DFT results

[r2SCAN] In₂Cu₅Mn in No. 123: avg. Bader charge (Mn) = 0.60 e, avg. Bader charge (Cu) = -0.22 e, avg. Bader charge (In) = 0.24 e
[r2SCAN] Ni₂LaP₂ in No. 129: avg. Bader charge (La) = 1.57 e, avg. Bader charge (Ni) = -0.04 e, avg. Bader charge (P) = -0.75 e